Calculated properties

| Compound | Symmetry | System | Method | Remark | Surface energy [J/m2] |
|---|---|---|---|---|---|
| InHfS2 | R3m | (0001) surface | r²SCAN | perhaps lowered by a distortion | 0.2 |
| (110)-oriented K$_{2}$PdSnS$_{4}$ surface | I4/mcm, #140 | - | r²SCAN+rVV10 | may be polar | 1.0 |
| (101)-oriented LiMg$_{5}$Ti$_{12}$O$_{30}$ surface | Amm2, #38 | - | r²SCAN | - | 1.0 |
| (101)-oriented CuAl2-type iron digermanide surface | - | - | r²SCAN | - | 1.0 |
| (100)-oriented NaIn$_{3}$Se$_{3}$ surface | Pnnm, #58 | - | r²SCAN+rVV10 | - | 0.4 |
| (22$\bar{1}$)-oriented Sr$_{3}$Ta$_{2}$O$_{8}$ surface | C2/c, #15 | - | r²SCAN | - | 0.7 |
| (0001)-oriented Ni$_{2}$Ga$_{2}$Al surface | P$\bar{3}$m1, #164 | no spin | r²SCAN | - | 1.6 |
| (110)-oriented Mg$_{2}$HfTe$_{4}$ surface | P4$_{1}$22, #91 | - | r²SCAN+rVV10 | - | 0.5 |
| (310)-oriented Si$_{2}$BC$_{2}$P surface | Cmc2$_{1}$, #36 | - | r²SCAN | - | 2.1 |
| (130)-oriented Pt$_{4}$InGe$_{3}$ surface | Cmc2$_{1}$, #36 | - | r²SCAN | - | 1.3 |
| (20$\bar{2}$1)-oriented SrLa$_{2}$Al$_{3}$O$_{9}$ surface | P$\bar{3}$m1, #164 | - | r²SCAN | - | 1.4 |
| (010)-oriented Y$_{5}$As$_{4}$Te surface | Immm, #71 | - | r²SCAN+rVV10 | - | 0.8 |
| (001)-oriented Nb$_{2}$Se surface | P4/nmm, #129 | - | r²SCAN | - | 0.1 |
| LaCuAs2 | P4/nmm | (112) surface | r²SCAN+rVV10 | - | 1.1 |
| Ca5LuGe3 | Imm2 | (051) surface | PBEsol | - | 0.7 |
| (011)-oriented Sc$_{2}$TeSe$_{2}$ surface | Immm, #71 | - | r²SCAN | - | 0.3 |